Task: estimate the PET-OMat-S (machine-learned potential) result for NbZnPt2 (P4/mmm, #123).
Answer: lowest zone-centre optic mode frequency (negative when imaginary) 11.77 cm-1